r²SCAN and r²SCAN+rVV10 gives WMo2S6 (space group P3m1) a static k value of 10.9.
r2SCAN predicts that tetragonal Li4SrN2 (space group I41/amd, tetragonal) has a static k value of 11.8.